Computed values

Q: What does HSE06 on r2SCAN geometries give for an O atom (bonded to 2 In and 1 Ga; 2.81 Å from the defect) at an O vacancy (charge 0; the missing O was bonded to 1 In, 2 Ga and 1 Zn; nearest metals Ga at 1.5 Å, Ga at 1.7 Å, Zn at 2.2 Å, In at 2.4 Å and Ga at 3.5 Å) in amorphous form of InGaZnO4 (remark: such values missed their lab check; a learned potential made the glass)?
A: The quadrupole coupling C_Q of ¹⁷O is 4.75 MHz.

Task: estimate the r2SCAN result for an O atom (bonded to 1 In and 3 Zn; 3.57 Å from the defect) at interstitial H (charge +1; as a hydroxyl; nearest metals Zn at 2.4 Å, In at 2.5 Å, Zn at 2.6 Å, In at 2.6 Å and In at 2.7 Å) in In-Zn-O in the amorphous phase (In:Zn at. ratio 1:1) (remark: such values missed their lab check; a learned potential made the glass).
Answer: quadrupole coupling C_Q of ¹⁷O 3.12 MHz and field-gradient asymmetry η 0.83

Q: What does r2SCAN give for an O atom (bonded to 3 In and 1 Zn; 3.63 Å from the defect) at an O vacancy (charge 0; the missing O was bonded to 2 In and 2 Zn; nearest metals Zn at 1.7 Å, Zn at 1.8 Å, In at 2.4 Å, In at 2.7 Å and Zn at 2.7 Å) in a-InGaZnO (In:Ga:Zn = 5:1:3) (remark: such values missed their lab check; a learned potential made the glass)?
A: The quadrupole coupling C_Q of ¹⁷O is 1.36 MHz and the field-gradient asymmetry η is 0.75.

Task: estimate the HSE06 on r2SCAN geometries result for an O atom (bonded to 2 In and 1 Zn; 2.67 Å from the defect) at an O vacancy holding one H (charge +1; as H on metal; the missing O was bonded to 2 In and 2 Zn; nearest metals Zn at 2.0 Å, In at 2.2 Å, Zn at 2.2 Å, In at 2.3 Å and Ga at 3.7 Å) in a-InGaZnO (In:Ga:Zn = 5:1:6) (remark: such values missed their lab check; a learned potential made the glass).
Answer: quadrupole coupling C_Q of ¹⁷O 5.62 MHz

Q: What does HSE06 on r2SCAN geometries give for an O atom (bonded to 3 Ga and 1 Zn; 2.79 Å from the defect) at interstitial H (charge +1; as a hydroxyl; nearest metals Ga at 2.3 Å, Zn at 2.5 Å, Ga at 2.5 Å, Ga at 2.5 Å and Zn at 2.8 Å) in a-InGaZnO (In:Ga:Zn = 1:4:1) (remark: such values missed their lab check; a learned potential made the glass)?
A: The quadrupole coupling C_Q of ¹⁷O is 2.76 MHz.

Q: What does r2SCAN give for an O atom (bonded to 2 In and 2 Zn at 1.91 to 2.36 Å) in In-Zn-O in the amorphous phase (In:Zn at. ratio 1:2) (melt-quench model no. 1, without defects) (remark: such values missed their lab check; a learned potential made the glass)?
A: The quadrupole coupling C_Q of ¹⁷O is 2.26 MHz and the field-gradient asymmetry η is 0.33.

Q: What does r2SCAN give for an O atom (bonded to 4 Zn; 3.01 Å from the defect) at an O vacancy holding two H (charge +2; as one H on metal and a hydroxyl; the missing O was bonded to 4 Zn; nearest metals Zn at 2.1 Å, Zn at 2.2 Å, Zn at 2.3 Å, Zn at 2.8 Å and Zn at 3.7 Å) in Ga-Zn-O in the amorphous phase (Ga:Zn at. ratio 1:5) (remark: such values missed their lab check; a learned potential made the glass)?
A: The quadrupole coupling C_Q of ¹⁷O is -2.51 MHz and the field-gradient asymmetry η is 0.80.

Task: estimate the LAK on r2SCAN geometries result for an O atom (bonded to 3 In; to 4 In without the defect; 2.59 Å from the defect) at interstitial H (charge -1; as a hydroxyl; nearest metals In at 2.7 Å, In at 2.9 Å, In at 2.9 Å, In at 3.0 Å and In at 3.2 Å) in amorphous form of In2O3 (remark: such values missed their lab check; a learned potential made the glass; the structure isn't a minimum in HSE06; it may ionize in a larger cell; metals trap two of the electrons, and in HSE06 such forms are almost never as stable as charge +1; includes a lasting rearrangement of the glass).
Answer: quadrupole coupling C_Q of ¹⁷O -2.08 MHz

Q: What does LAK on r2SCAN geometries give for an O atom (bonded to 3 Ga and 1 Zn; 3.32 Å from the defect) at an O vacancy (charge 0; the missing O was bonded to 3 Ga; nearest metals Ga at 1.4 Å, Ga at 1.6 Å, Ga at 3.3 Å, Zn at 3.3 Å and Zn at 3.3 Å) in a-InGaZnO (In:Ga:Zn = 1:3:2) (remark: such values missed their lab check; a learned potential made the glass)?
A: The quadrupole coupling C_Q of ¹⁷O is -3.12 MHz.

Task: estimate the HSE06 on r2SCAN geometries result for an O atom (bonded to 1 In and 2 Ga; 3.90 Å from the defect) at an O vacancy (charge +2; the missing O was bonded to 1 In and 2 Ga; nearest metals In at 1.9 Å, Ga at 2.0 Å, Ga at 2.1 Å, In at 3.3 Å and In at 3.4 Å) in In-Ga-O in the amorphous phase (In:Ga at. ratio 1:2) (remark: such values missed their lab check; a learned potential made the glass; includes a lasting rearrangement of the glass).
Answer: quadrupole coupling C_Q of ¹⁷O 5.98 MHz

Task: estimate the LAK on r2SCAN geometries result for an O atom (bonded to 2 In and 2 Ga; 3.65 Å from the defect) at an O vacancy (charge 0; the missing O was bonded to 2 In and 1 Ga; nearest metals Ga at 1.6 Å, In at 2.0 Å, In at 2.2 Å, Ga at 3.0 Å and In at 3.5 Å) in In-Ga-O in the amorphous phase (In:Ga at. ratio 3:1) (remark: such values missed their lab check; a learned potential made the glass).
Answer: quadrupole coupling C_Q of ¹⁷O 1.78 MHz

Task: estimate the LAK on r2SCAN geometries result for an O atom (of a hydroxyl; neighbours Ga at 1.92 Å (which has 4 O), Zn at 1.98 Å (4 O); H at 0.969 Å; 0.97 Å from the defect) at interstitial H (charge -1; as a hydroxyl; nearest metals Ga at 2.3 Å, Zn at 2.4 Å, Ga at 2.7 Å, Ga at 2.8 Å and Zn at 2.9 Å) in Ga-Zn-O in the amorphous phase (Ga:Zn at. ratio 1:2) (remark: such values missed their lab check; a learned potential made the glass; metals trap two of the electrons, and in HSE06 such forms are almost never as stable as charge +1).
Answer: quadrupole coupling C_Q of ¹⁷O -6.81 MHz and field-gradient asymmetry η 0.54